When Cu2HgSnSeS3 in Cm is calculated with optB86b-vdW, the mean atomic volume is 22.3 Å3/atom.
We ran r2SCAN+U+rVV10 on MoCl3 in P6_3/mcm and found that its bulk modulus K is 15 GPa.
When Ta2N in P-31m is calculated with r2SCAN+rVV10, for the best-conducting or the mean polarisation (remark: above a zero of ε1 at 1.11 eV that is too damped to count), the first plasmon energy Ep (best-conducting or mean polarisation) is 21.32 eV.
We ran r2SCAN+rVV10 on the InS (10-13) surface in P3m1 (remark: perhaps lowered by a distortion) and found that its surface energy γ is 0.31 J/m^2.